DFT results

Compound & Case & Theory & Remark & Electron SBH at the interface on the tail side of the polarization vector [eV] & Φ_n (P pointing toward the interface) [eV] & φ_Bp at the interface where P points from the electrode into the film [eV] & Depth of the valence-band maximum below the electrode Fermi level (P toward the interface) [eV] \\
\hline
zero-bias junction of FE Hf0.5Zr0.5O2(001) (Pca2_1) with Ti-terminated TiN(111) on both sides & 8 cation planes thick, ordered alloy, rock-salt TiN strained to fit the film, abrupt single-domain model, polarization counted from cubic fluorite, with W in place of the metal of the electrode's first plane at its top interface, polarized away from the top interface & spin-polarized r2SCAN+rVV10 on geometries relaxed without spin & the same calculation in HSE06 missed its lab check; the film became distorted at an interface & 1.33 & 0.37 & 3.24 & 4.19 \\